First-principles data

r2SCAN+rVV10 gives Sn(OMe)4 adsorbed on bare Cu(111) (coverage 1.14 per nm², intact) (remark: this method missed its lab check; partly dissociated, with a bond stretched by over 18%) an Ead (negative values indicate attraction to the surface) of -2.94 eV.
r2SCAN+rVV10 predicts that the reaction [C4H7O]* + Ru(chd)(CO)3 → [C4H7O]Ru(chd)(CO)2* + CO (Ru(chd)(CO)3 = tricarbonyl(1,3-cyclohexadiene)ruthenium) at a full inhibitor layer of butanal (bound by butanal → C4H7O* + ½ H2; 5.6 per nm²), less one molecule per cell, on TiN (100), bare (1.78 nm² cell) has a qB(reacting O, TS) from Bader charge analysis of -1.24 e, a qB(reacting Ru, TS) from Bader charge analysis of 0.84 e and a qB(reacting C, TS) from Bader charge analysis of 1.11 e.
RPBE//rev-vdW-DF2 predicts that cyclo[CH(SiCl2)CHCHCHCH]* → Cp(ads) + SiCl2* on the Co/Si-terminated (110) surface of CoSi2 (remark: the saddle has no imaginary mode on a rigid slab) has a forward barrier Ea,fwd, referenced to the adsorbed reactant of 0.91 eV.
BEEF-vdW on rev-vdW-DF2 geometries gives an ordered monolayer of the carboxylic acid C3H6O2 (R-COOH → RCOO* + H*, R = ethyl, H* on a surface anion) on unmodified Cu2O (111) surface (3.23 molecules per nm², 1 per cell) (remark: not checked against measurements; a non-stoichiometric surface may be more stable; protons moved, so the layer isn't quite the equation's product; includes a rearrangement of the surface) a reaction energy per molecule relative to the uncoated surface and gas-phase molecules (negative = favorable) of -1.41 eV.
r2SCAN+rVV10 predicts that Se substituting for N in free-standing single-layer h-BN (remark: depends on the cell's size; not checked against measurements) has a formation energy when neutral (from solid Se and N2 gas) of 5.75 eV.
CCSD(T) with measured sublimation enthalpies and rev-vdW-DF2's formation energy of the solid gives PtCl2(CO)2(g) + 2 SiH4(g) → PtSi(s) + SiCl2(g) + 2 CO(g) + 4 H2(g) a ΔH_298K for the reaction of -1.43 eV.
PBEsol Born charges gives the cell's unreacted Si-H bonds (9, held in place) around the step Si2H6(g) → Si2H5* + H* (at two bonded surface atoms (bare Ge and bare Ge)) on otherwise H-covered Si(110) (1.3 nm² cell) (remark: not checked against measurements; the product may have lower forms; rough, from few k-points) a total IR intensity of their stretching modes after the reaction step (electric field normal to the surface) of 53 km/mol.
DFT (PBEsol) predicts that monoclinic (P21/c) ZrO2 with Ce on 9.38% of the cation sites (stress-free, one quasi-random Zr29Ce3O64 cell) (remark: not checked against measurements) has an energy referenced to the polar Pca21 structure of -33.0 meV per formula unit.
CCSD(T)//ωB97X-D3(BJ) predicts that the gas-phase oxidative addition Pt(CH3)2(CO)2 + NH3 → PtH(CH3)2(NH2)(CO)2 (remark: the same calculation in ωB97M-V missed its lab check on transition metals' reaction enthalpies) has a ΔH_rxn at 298 K of 151.0 kJ/mol.
transition-state theory on rev-vdW-DF2//r2SCAN+rVV10 predicts that the reaction O-H* + Hf(NMe2)4 → O-Hf(NMe2)3* + HNMe2 (Hf(NMe2)4 = tetrakis(dimethylamido)hafnium) at a full inhibitor layer of trimethoxy(propyl)silane (bound by Si(nPr)(OMe)3 + H* → SiC5H13O2* + CH4O; 2.0 per nm²), less one molecule per cell, on amorphous WO3, OH coverage 4.1 nm⁻² (native WOx model) (1.46 nm² cell, gas at 10 Pa) (remark: not checked against measurements; from a constrained structure, not a true saddle; one patch of a glass that a learned potential made; with estimated vibrations) has a lg(r_net / s⁻¹) per site, competing pathways excluded, T = 150 °C of -1.3, a lg(r_net / s⁻¹) per site, competing pathways excluded, T = 250 °C of -2.1 and a lg(r_net / s⁻¹) per site, competing pathways excluded, T = 350 °C of -2.6.
binary-encounter-Bethe (BEB) theory on Hartree-Fock orbitals with an ωB97M-V threshold gives gaseous TaI5 (name: tantalum pentaiodide) (remark: not checked against measurements; its ionization threshold is unsure; Hartree-Fock's electronic state may differ from DFT's) a maximum total ionisation cross section by electron impact of 29.7 Å² and an electron energy at the ionization cross section maximum of 55 eV.
HSE06 (partly with r2SCAN force constants) + T-matrix and Boltzmann transport gives H on O's site in β-Ga2O3 (space group C2/m) (threefold (two tetrahedral Ga neighbors) O site, charge +1, no free-carrier scattering, 1e20 defects/cm³) (remark: the same calculation in r2SCAN missed its lab check on dopants that give free carriers) an avg. phonon-defect scattering rate (ΔM only, f = 1.5 THz) of 0.016 ns⁻¹, an avg. phonon-defect scattering rate (ΔM only, f = 2 THz) of 0.055 ns⁻¹, an avg. phonon-defect scattering rate (ΔM only, f = 3 THz) of 0.21 ns⁻¹, an avg. phonon-defect scattering rate (ΔM only, f = 4 THz) of 0.75 ns⁻¹ and an avg. phonon-defect scattering rate (ΔM only, f = 6 THz) of 3.0 ns⁻¹.